Calculated properties

crystal, space group, method, remark, "energy of mixing ΔE_mix (reference states: CdTe and HgTe, both in space group F-43m) [meV/atom]"
Cd3HgTe4, "P-43m, cubic", PET-OMat-S (machine-learned potential), -, 3.479
CdHg3Te4, "P-43m, cubic", TPSS, doubtful: it includes the strain energy of another functional's geometry, 3.482